Calculated properties

[r2SCAN-D4//ωB97X-D3(BJ)] gaseous MoCl(CO)⁻, quintet, anion of: carbonylchloromolybdenum (remark: the triplet is spin-contaminated, so the true gap may differ much): electronic energy of the triplet state with respect to the quintet state = 0.50 eV